Calculated properties

Ga₃La (#12), (100) facet, 10.9 Å film / r2SCAN+SOC / work function φ: 3.7 eV
PdRh₂Sn (#139), (100) facet, 4.1 Å film / PBEsol / work function φ: 4.9 eV
ClHYZr (#160), (112̄0) facet, 3.5 Å film / PBEsol / work function φ: 3.0 eV
Ag₂RuSc₃, film with its surfaces parallel to the (110) planes, about 9 Å thick (on the ordered crystal's own axes) / HSE12 / work function φ: 3.6 eV